compound & space group & case & method & remark & result \\
\hline
PbTa3S6 & P63/mcm & r2SCAN structure & r2SCAN meta-GGA & - & average Fermi velocity 4.12 ×10⁵ m/s \\
Al-site S at the commensurate RuAl(110)/3C-SiC(111) heterointerface, Si-terminated on the SiC side & - & 1 solute per 1.64 nm², 13:20 surface unit cell match, twist angle 16.1°, SiC strain 0.8% and -1.3% & RPBE & not checked against measurements; an idealized interface, with no sites tried inside the SiC & segregation energy at the most stable site, relative to a substitutional site in bulk RuAl (negative = favorable segregation) -0.98 eV \\
the aqueous equilibrium [Co(C2H7O7P2)(H2O)4]⁺ ⇌ [Co(C2H6O7P2)(H2O)4] + H⁺ & - & ligand, in any protonation state: 1-hydroxyethane-1,1-diphosphonate & LC-ωPBE-D3(BJ)/SMD//B3LYP-D4 with no outer waters and a literature proton hydration energy & the same calculation in ωB97M-V/SMD missed its lab check; the method's mean absolute error on like measurements is 4.1 log units & pKa (25 °C) -0.8 \\
wurtzite AlN with compensating vacancies on 4.17% of the cation sites and compensating vacancies on 4.17% of the N sites & - & stress-free, Al46N46 cell & r2SCAN meta-GGA & - & ε_11^S (static, ⊥ c) 7.61; static dielectric constant parallel to c at constant strain, ε_∥^S 9.95 \\
an isolated pair of neutral Be and Rh atoms & - & lowest electronic state found, head-on collision, by centre-of-mass energy & scalar-relativistic Hartree-Fock & not checked against measurements & turning-point distance for a collision energy of 3 eV 1.450 Å; turning-point distance for a collision energy of 10 eV 1.230 Å; turning-point distance for a collision energy of 30 eV 1.001 Å; turning-point distance for a collision energy of 100 eV 0.757 Å; turning-point distance for a collision energy of 300 eV 0.545 Å; turning-point distance for a collision energy of 1000 eV 0.3564 Å \\
Al-incorporated HfO2/SiO2 on Si(001) & - & model's 31 O atoms bonded to three Hf in the amorphous HfO2 in a stack & PBEsol on HSE06 geometries & atoms' shifts narrowly missed their lab check; one small model of the interface; includes this model's interface dipole & mean O 1s binding energy shift in the initial-state approximation with respect to the average line position within the amorphous SiO2 on top of the channel 0.38 eV; minimum initial-state ΔBE(O 1s) vs. the interior average of the amorphous SiO2 on top of the channel 0.00 eV; upper end of the range of initial-state oxygen 1s XPS shifts from the mean peak position inside the amorphous SiO2 covering the channel's top face 0.78 eV \\
gaseous HfCpCl2⁻ & - & singlet, anion of: dichloro(cyclopentadienyl)hafnium & B2GP-PLYP-D3(BJ)//ωB97X-D3(BJ) & a ground state's spin is unsure & E_el(S = 1) − E_el(S = 0) 0.24 eV \\
cubic Ir & Fm-3m, no. 225 & vacancy-mediated jump of one Re solute atom into an adjacent vacant Ir site, jump vector (0, 0.5, 0.5) in fractional coordinates, jump length 2.72 Å & r2SCAN meta-GGA & not checked against measurements; not relaxed in its magnetic state & saddle-point energy relative to the initial state 3.33 eV \\